Crystal, Symmetry, Functional, Remark, Result
Ti2CoAl3, P63/mmc, r²SCAN, -, bulk modulus 135 GPa
HoSO5H, P21/c, HSE, 4f levels left out, calculated band gap 7.7 eV